Computed values

LuIn3C3 [#194] by HISS => calculated lowest direct band-gap energy E_dir 1.525 eV
Ca2ScO3F [#129], in the Sr2ScO3F lattice by DD-r²SCANH => calculated lowest direct band-gap energy E_dir 6.115 eV
Ge3SeTe2 [#139] by GW (G0W0@HSE06) (remark: doubtful: the gap is so narrow that the bands may be crossed or inverted) => calculated lowest direct band-gap energy E_dir 0.182 eV
ThSF2 [Pmmn] by r2SCAN => calculated lowest direct band-gap energy E_dir 3.071 eV
C18H10F6 [P-1] by HSE06+D3 => calculated lowest direct band-gap energy E_dir 2.224 eV
C14H24Si2 [#12], at a pressure of 0.5 GPa by HISS => calculated lowest direct band-gap energy E_dir 6.085 eV, direction-averaged hole mass mh (harmonic mean) 2.683 m_e
Cs2NaSbClF5 [#107] by DD-r²SCANH => calculated lowest direct band-gap energy E_dir 7.073 eV
InGaPAs [#25] by BLYP => calculated lowest direct band-gap energy E_dir 0.296 eV
KLiZnO2 [#12], +3.6% [001] uniaxial strain by optB86b-vdW => calculated lowest direct band-gap energy E_dir 2.276 eV
BaK2GeSSe3 [P1] by r2SCAN => calculated lowest direct band-gap energy E_dir 2.353 eV
KTlO [#12], -3.6% [010] uniaxial strain by PBEsol => calculated lowest direct band-gap energy E_dir 1.768 eV
C4O6 [#14] by r²SCAN0 => calculated lowest direct band-gap energy E_dir 5.843 eV
rhombohedral Bi2Te3 [R-3m], +2.4% uniaxial strain along [0001] by HISS => calculated lowest direct band-gap energy E_dir 1.133 eV, direction-averaged hole mass mh (harmonic mean) 0.250 m_e; vs expt.: unstrained Bi2Te3 (R-3m): smallest direct gap 0.18 eV, hole mass 0.2 m_e (300 K)
Mg2Zn4Se5Te [#8], ε_biax = +2% in the (100) plane, all other strains zero by M11 => calculated lowest direct band-gap energy E_dir 6.838 eV
Hf2SnS2Se4 [#156] by HSE06+D3 => calculated lowest direct band-gap energy E_dir 2.133 eV, direction-averaged hole mass mh (harmonic mean) 0.282 m_e
C18H10Cl2 [#2] by GW (G0W0@PBE) => calculated lowest direct band-gap energy E_dir 2.624 eV
AgLiZnGeTe4 [I-4] by HSE06 => calculated lowest direct band-gap energy E_dir 0.896 eV
Mg2Pb3GeSn2Te8 [#12] by HSE06 => calculated lowest direct band-gap energy E_dir 0.604 eV
Pb2CdSnS4 [P4mm], +0.5% biaxial strain in the (001) plane by PBE0 => calculated lowest direct band-gap energy E_dir 1.072 eV
Ba3Sc4O9 [#148] by PBEsol0 => calculated lowest direct band-gap energy E_dir 6.028 eV
CsAlAsH [P3m1] by DD-r²SCANH => calculated lowest direct band-gap energy E_dir 3.229 eV
AgBaCoH6 [#216], in the NaBaCoH6 lattice by M05 => calculated lowest direct band-gap energy E_dir 4.773 eV
AlPb2NbO6 [#38] by HSE06@PBE => calculated lowest direct band-gap energy E_dir 2.973 eV
Pb2Hg2SeTe3 [P-4m2] by HSE06 => calculated lowest direct band-gap energy E_dir 1.176 eV, direction-averaged hole mass mh (harmonic mean) 0.441 m_e